{"formula": "(CH₃)₂NNH₂* → CH₃N(CH₂)NH₂* + H* on Ru(0001) precovered with 0.6 cymene nm⁻²", "case": "1.59 nm² cell, cymene: p-cymene", "xc": "rev-vdW-DF2", "remark": "this method missed its lab check on clean surfaces' barriers; any barrier to entering the layer is left out", "apparent activation barrier, referenced to the gas-phase reactant [eV]": -0.91}